Formula; System; Theory; Remark; Mg 2p binding-energy shift from the defect-free crystal in the initial-state approximation (average of 9 atoms 3.0 Å from the defect center) [eV]; Mg 2p binding-energy shift from the defect-free crystal in the initial-state approximation (average of 6 atoms 4.3 Å from the defect center) [eV]
B1 MgO; Mg-site Pb (Pb_{Mg}), charge 0; DFT (r2SCAN); "such values missed their lab check, which had only other elements; the frozen core may make Mg's shifts 10 to 20% too large"; 0.17; -0.29